compound  space group  case  method  result
BaCaBiAsO6  R3  on the lattice of BaCaBiSbO6  DFT (PBEsol)  frequency of the lowest Γ-point optical mode (negative values denote imaginary frequencies) 91.00 1/cm; relative permittivity εr (electronic contribution, averaged over directions) 5.873; long-wavelength index of refraction (isotropic average) 2.424; birefringence Δn (ne − no) -0.123
AuInSn  Ima2  -  hybrid DFT (HSE06)  computed bandgap energy 0.00 eV
Zr₂SiGeO₈  I4̄m2  -  DFT-LDA  atomic volume 11.1 Å3/atom
AgInTe₂O₈  C2/m  -  DFT (r2SCAN)  frequency of the lowest Γ-point optical mode (negative values denote imaginary frequencies) 51.89 1/cm
YCd₂SbO₆  R3  -  DFT (r2SCAN)  low-frequency dielectric constant 15.3
Ge₄SSe₃  R3̄m  -  r2SCAN50+SOC  atomic volume 21.5 Å3/atom
InCdVBr6  P312  -  optB86b-vdW  net magnetization 0.22 μ_B/atom
Ca₂AlNbO₆  Fm3̄m  -  hybrid DFT (HSE06)  atomic volume 11.2 Å3/atom